GGA-PBEsol gives gahnite (zinc aluminate) (+3.6% (111) biaxial strain, out-of-plane dimension fixed) an electron effective mass of 0.31 m0.

r²SCAN gives chalcopyrite silver aluminum disulfide an electron effective mass of 0.24 m0.

HSE06+D3 predicts that WMo2Se4Te2 in #156 (ε = +3.6% along [11-20], all other strain components zero) has an electron effective mass of 0.54 m0.

LAK gives BaSrScNbO6 in R3 (remark: doubtful: the result may have an error that comes from the set-up or the analysis) an electron effective mass of 0.91 m0.

GGA-PBEsol gives Pb4CdS5 (lead cadmium sulfide) in #71 an electron effective mass of 0.19 m0.

r²SCAN predicts that CuAg3C4N4S4 in #1 has an electron effective mass of 0.69 m0.

r²SCAN predicts that Sr3TiSiO7 in I4mm has an electron effective mass of 0.62 m0.

LDA predicts that C6H8O4 in #1 (pressure: 4 GPa) (remark: doubtful: the cell's symmetry or starting geometry may have kept it from a lower structure) has an electron effective mass of 2.42 m0.

HSE predicts that Cs3Tl2GaO6 (cesium thallium gallium oxide) in #12 (+1.5% (010) biaxial strain, out-of-plane dimension fixed) has an electron effective mass of 0.29 m0.

LDA gives ordered Cd0.25Mg0.75Te in #25 an electron effective mass of 0.15 m0.

LDA predicts that CdZrF6 (cadmium hexafluorozirconate) in #67 has an electron effective mass of 0.64 m0.

GGA-PBEsol gives Zn2Zr3O8 (zinc zirconium oxide) in #12 an electron effective mass of 0.68 m0.

sX-LDA predicts that LiLaSe2 (lithium lanthanum selenide) in #166 has an electron effective mass of 0.40 m0.

optB86b-vdW predicts that pyrite-type SiN2 (+2.4% equibiaxial strain in (001)) has an electron effective mass of 0.63 m0.

GGA-PBEsol predicts that In3AlP3As in #8 has an electron effective mass of 0.07 m0.

GGA-PBEsol predicts that GaAl4AsSb4 in Imm2 (at 1 GPa) has an electron effective mass of 0.09 m0.